PBEsol+D3(BJ) run on Cs4Na4Tl4BiSb3 [R3m, no. 160] (remark: doubtful: it includes the strain energy of another functional's geometry) finished: E_mix (ref. CsNaTlBi and CsNaTlSb, both R3m) = 0.330 meV atom⁻¹